First-principles data

- gaseous WClBr4, name: tetrabromochlorotungsten: binary-encounter-Bethe (BEB) theory on Hartree-Fock orbitals with an ωB97M-V threshold (remark: not checked against measurements; its ionization threshold is unsure; Hartree-Fock's electronic state may differ from DFT's) total ionisation cross section σ_ion for 70 eV electrons 22.3 Å², total ionisation cross section σ_ion for 100 eV electrons 21.1 Å², total ionisation cross section σ_ion for 200 eV electrons 16.1 Å², total ionisation cross section σ_ion for 500 eV electrons 9.12 Å², total ionisation cross section σ_ion for 1000 eV electrons 5.46 Å²
- Ge3Hf5 [P63/mcm, No. 193], r²SCAN geometry: HSE06 + Boltzmann transport with a constant mean free path (remark: the same calculation in r2SCAN missed its lab check) 1/(e·abs(mean RH)) at 295 K 1.94 ×10²² cm⁻³, μH(295 K) per nm of mean free path 1.33 cm2/V·s
- PtSbSr [P-6m2, No. 187]: PBEsol + Boltzmann transport with electron-phonon scattering (remark: the same calculation in r2SCAN missed its lab check; without dispersion, so weakly bound layers or chains may lie too far apart) ρph along the a axis at 295 K 19.7 micro-ohm cm, phonon-limited electrical resistivity along c at 295 K 103 micro-ohm cm, resistivity due to phonon scattering at T = 295 K (1/σ_avg, with σ averaged over directions) 27.0 micro-ohm cm, λ_mfp at 295 K, from ρλ/ρe-ph 5.41 nm
- amorphous HfO2 between Ti3AlC(001) electrodes, O atom (bonded to 3 Hf at 1.98 to 2.27 Å; 4.3 Å into the amorphous HfO2 from the electrode's outer plane) in a stack: r2SCAN ΔSCF (remark: atoms' shifts narrowly missed their lab check; one small model of the interface; the stack's own moments are left out; the oxide's binding energies are probably too high) BE(O 1s) from the Fermi level after calibration against a single measured line 531.09 eV
- N-doped amorphous In-Ga-O (one N_O, In:Ga = 1:5), on a threefold O site with Ga (1.85, 1.86 Å) and In (2.18 Å) neighbors in the defect-free host, Fermi energy at the conduction band edge, with respect to ½N2 and ½O2: DFT-r2SCAN (remark: a learned potential made the glass; not checked against measurements, and a related check on crystals missed; a single hole may be bound too weakly; one site in one model) formation energy at charge 0 4.40 eV
- clean (111) facet of Cu, reaction [C2H5O]* + MoCl5 → Cl* + [C2H5O]MoCl4* at a full inhibitor layer of ethanol (bound by EtOH → C2H5O* + ½ H2; 4.7 per nm²), 1.48 nm² surface unit cell, gas-phase pressure of 10 Pa: transition-state theory on rev-vdW-DF2//r2SCAN+rVV10 (remark: not checked against measurements; no saddle was found; the product can fall back, so it assumes a further step that takes 1 s; the products lie above the transition state; with estimated vibrations) log10 of net reaction events per site per second at 250 °C, disregarding competing reactions 3.8, log10 of net reaction events per site per second at 400 °C, disregarding competing reactions 3.2, log10 of net reaction events per site per second at 550 °C, disregarding competing reactions 1.5
- tantalum(IV) carbide [Fm-3m, No. 225], cleavage fracture on (110) planes, cleavage across an interplanar gap of 1.58 Å, exposing Ta and C atoms on each side: DFT-r2SCAN (remark: r2SCAN probably overstates the clean faces' magnetism) tensile stress across the cleavage plane when rigidly opened by 0.15 Å 28.6 GPa, tensile stress across the cleavage plane when rigidly opened by 0.3 Å 44.7 GPa, tensile stress across the cleavage plane when rigidly opened by 0.45 Å 52.0 GPa, tensile stress across the cleavage plane when rigidly opened by 0.56 Å 53.4 GPa, tensile stress across the cleavage plane when rigidly opened by 0.6 Å 53.3 GPa, tensile stress across the cleavage plane when rigidly opened by 0.8 Å 49.0 GPa
- F replacing O in the TiN(001) / a-HfO2 / TiN(001) stack, N = 8.6×10¹³ cm⁻², a-HfO2 site coordinated to 3 Hf, 4.5 Å from the electrode's outermost plane at interface 1: DFT-r2SCAN (remark: one site in one model) equilibrium defect charge state at the electrode's Fermi level 1 e, number of electrons donated to the metal gate by the defect, Bader partitioning 0.50, Bader partial charge of F -0.79 e, d(F–Hf), shortest bond of the F atom 2.11 Å
- tetragonal (P42/nmc) ZrO2 co-doped with 12.5 at.% Y and 6.25 at.% W (cation basis), relaxed lattice parameters and positions (zero stress), one Zr26Y4W2O64 SQS, no configurational averaging: DFT-r2SCAN (remark: the same calculation in r2SCAN+rVV10 missed its lab check; the tetragonal cell is distorted, and is tetragonal only on average) tr(ε^S)/3 (static, relative) 40.0, minimum principal value of the static relative permittivity tensor at fixed strain 22.9, middle principal static relative permittivity at fixed strain 43.4, largest principal static dielectric constant at fixed strain 53.7
- amorphous Al2O3 surface bearing 7.2 OH groups per nm², reaction triazole → C2H2N3* + H* (by N-H scission; triazole = 1,2,4-triazole), 1.11 nm² surface unit cell, gas-phase pressure of 10 Pa: transition-state theory on HSE06-D3(BJ)//r2SCAN+rVV10 (remark: r2SCAN+rVV10 missed its lab check on sticking probabilities; includes a surface proton's move; one patch of a glass that a learned potential made; other bonds change too; the product can fall back, so it assumes a further step that takes 1 s; the slab has a lower form; with estimated vibrations) log10 of net reaction events per site per second at 150 °C, disregarding competing reactions -7.3, log10 of net reaction events per site per second at 250 °C, disregarding competing reactions -6.2, log10 of net reaction events per site per second at 350 °C, disregarding competing reactions -7.0, log10 of net reaction events per site per second at 450 °C, disregarding competing reactions -8.0
- low-density a-InGaZnO4 (ρ = 5.53 g/cm³), O atom (bonded to 3 In and 1 Zn; 3.27 Å from the defect) at an O vacancy holding two H (charge +2; as one H on metal and a hydroxyl; the missing O was bonded to 1 In, 1 Ga and 1 Zn; nearest metals Zn at 1.9 Å, In at 2.1 Å, Ga at 2.7 Å, Zn at 3.4 Å and Zn at 3.4 Å): DFT-r2SCAN (remark: such values missed their lab check; a learned potential made the glass) NQCC C_Q for ¹⁷O 1.35 MHz, EFG tensor asymmetry 0.66
- antipolar Pbca-ZrO2 with 6.25% of the host cations replaced by scandium and 1.56% of the oxygen sites left vacant to compensate, film constrained in plane to the (001) net of the polar phase, biaxially strained by -1%, own lowest-energy orientation, alloy modeled by one Zr30Sc2O63 SQS: r2SCAN+rVV10 ECN of Sc 6.3, mean Sc bond length 2.136 Å, ECN of Zr 6.8, mean Zr bond length 2.140 Å, ECN of O 3.4, mean O bond length 2.138 Å
- CsRh2As2 [I4/mmm], r2SCAN structure: HSE06 + Boltzmann transport with a constant mean free path (remark: the same calculation in r2SCAN missed its lab check; so anisotropic that a polycrystal's value can lie far from the mean) ordinary low-field Hall coefficient RH for B ∥ a at 295 K (negative for electrons) -8.87 ×10⁻¹⁰ m³/C, low-field ordinary Hall coefficient RH at 295 K for B ∥ c -9.58 ×10⁻¹⁰ m³/C, directional mean of the ordinary Hall coefficient for ωcτ ≪ 1 at 295 K (RH < 0 for electrons) -9.11 ×10⁻¹⁰ m³/C
- fully strained (unrelaxed in-plane) epitaxial Ni layer on Pd(111): DFT-PBEsol (remark: the same calculation in r2SCAN+rVV10 missed its lab check on wetting) per-atom energy of deposited monolayer 1 relative to the unstrained bulk metal (negative if the film wets the substrate) 0.49 eV, film growth energy per atom for monolayer 2, referenced to the relaxed bulk metal 0.18 eV, film growth energy per atom for monolayer 3, referenced to the relaxed bulk metal 0.30 eV, Δγ = (EML/sub − E_sub − N E_bulk)/A 1.20 J m-2, binding energy per atom of the first monolayer relative to free atoms (positive = bound) 4.97 eV, energy per atom to bury the first monolayer beneath the top substrate layer -0.42 eV
- pristine TiN(100), reaction Ru(EtCp)(dmpd) → Ru(dmpd)* + EtCp* (Ru(EtCp)(dmpd) = (2,4-dimethylpentadienyl)(ethylcyclopentadienyl)ruthenium) at a full inhibitor layer of butanethiol (bound by BuSH → C4H9S* + ½ H2; 5.6 per nm²), 1.78 nm² surface unit cell, gas-phase pressure of 10 Pa: transition-state theory on r2SCAN+rVV10 (remark: not checked against measurements; a structure isn't fully relaxed; a surface atom is drawn up, over an unknown barrier; from a constrained structure, not a true saddle; its electronic state is in doubt; the inhibitors move aside, over an unknown barrier; the reference layer relaxed to a lower form; with estimated vibrations) activation energy for reaction out of the adsorbed state from the Arrhenius equation at 250 °C 7.73 eV, log10 of the attempt frequency for reaction from the adsorbed state in s⁻¹ at 250 °C 13.9, log10 of the first-order rate constant for reaction of the adsorbed species, in s⁻¹, at 250 °C -60.6, log10 of the reaction probability per surface collision at 250 °C -76.1
- bare (10-10) surface of wurtzite ZnO, top Zn atom (originally bonded to 3 O) carrying 2 Cl and 1 NMe3 (the surface has 2 H on its O atoms), in-plane supercell area: 1.34 nm2: r2SCAN+rVV10 (remark: a state may be metastable) q_Bader(Zn) 1.25 e, Σq_Bader over the ligands -1.19 e, Δz of the Zn atom (positive outward) 1.84 Å, d_min(Zn–surface) 2.06 Å, no. of Zn-surface bonds left 2
- wurtzite CdS [P63mc], N on S's site: r2SCAN+rVV10 with HSE06 band edges (remark: this method missed its lab check) (1−/0) acceptor level above the valence band 0.64 eV, (1−/0) acceptor level below the conduction band 1.59 eV
- Mg substituting for Al at the Σ5 (210)[001] symmetric tilt grain boundary in L12 Al3Sc, areal solute density 0.89 atoms/nm²: RPBE (remark: not checked against measurements) ΔE_seg, most stable site, referenced to the like site in bulk Al3Sc (negative for binding) -0.16 eV
- shorted MIM capacitor with a wurtzite AlN(0001) dielectric and Pt(111) electrodes, monodomain ferroelectric 6 cation layers thick, fcc Pt constrained to its in-plane lattice, abrupt interfaces: TASK on r2SCAN+rVV10 geometries (remark: the same calculation in r2SCAN+rVV10 missed its lab check; the film is so thin that its interfaces distort its middle; an electrode reconstructed; includes any change in the interface's bonding) switching-induced shift of the electron injection barrier (P away from minus toward the electrode) -0.04 eV
- surface-hydroxylated m-HfO2(-111) (2.3 OH_t and 2.3 OH_br per nm²), surface O atom (bonded to 2 H and Hf; donating an H bond to F; 0.5 Å above the adsorbate-free surface's top heavy atom) beside reacted HF (split into F (on Hf) and H (on O)), coverage 0.76 × 10¹⁴ cm⁻²: PBEsol ΔSCF on r2SCAN+rVV10 geometries (remark: its lab check passed, but had no case like this; other products may be lower) EB(O 1s) (adsorbate-free surface E_vac = 0, calibrated to one experimental line) 538.99 eV, ΔBE(O 1s) vs. the substrate peak 3.64 eV
- surface reaction CH3CH(CH3)NCHCHNC(CH2)CH3_ads → CH3CH(CH3)NCHCHNC(CH)CH3_ads + H_ads on CoAl(110), Al/Co termination: optB88-vdW//rev-vdW-DF2 (remark: not checked against measurements) reaction energy for separately adsorbed reactants and products -0.26 eV
- monoclinic (P21/c) HfO2 with Y on 3.12% of the cation sites, Gd on 3.12% of the cation sites and compensating vacancies on 1.56% of the O sites, stress-free, one quasi-random Hf30YGdO63 cell: DFT-HSE06 (remark: not checked against measurements; 4f levels left out) theoretical bandgap (counting any defect levels) 5.11 eV
- germanium, substitutional Sn dopant, zero net charge: r2SCAN + T-matrix and Boltzmann transport (remark: this method missed its lab check) κL at 300 K with 1 × 10¹⁷ defects/cm³ 60.4 W/(m K), lattice thermal conductivity at 300 K for a defect concentration of 1 × 10¹⁸ cm⁻³ 60.2 W/(m K), lattice heat conductivity for 1 × 10¹⁹ defects per cubic centimeter at 300 K 58.3 W/(m K), 300 K lattice thermal conductivity at a defect density of 1E20 cm-3 48.8 W/(m K), lattice thermal conductivity κL (300 K, 1e21 defects/cm³) 29.7 W/(m K)
- atomic O adsorbed on θ-TaN(0001), with a full layer of NH in the places of the next N, coverage of 1.12 × 10¹⁴ cm⁻²: rev-vdW-DF2 (remark: an idealized termination; a bond of the surface opens) closest bonding distance of adsorbate O to surface Ta 1.74 Å